Calculations on MgTiCu₄Zn₂ (#123) with r2SCAN meta-GGA yield an average Bader charge of Mg of 1.60 e, an average Bader charge of Ti of 1.37 e, an average Bader charge of Cu of -0.67 e and an average Bader charge of Zn of -0.14 e.
Calculations on NaIn₂PaBr₈ (#10) with r2SCAN+rVV10 yield a size of the In NMR quadrupolar coupling C_Q of 163 MHz and a highest nuclear quadrupole resonance frequency of indium of 26.8 MHz.
Calculations on AgTiPS5 (P-1) with HSE06 hybrid DFT yield a theoretical band gap of 1.64 eV.
With r2SCAN meta-GGA, we obtain for Sr₃Ca₂Al₉ (#166) a reflectance at a wavelength of 450 nm of 60 %, a reflectance at a wavelength of 550 nm of 56 %, a reflectance at a wavelength of 633 nm of 54 % and a reflectance at a wavelength of 650 nm of 54 %.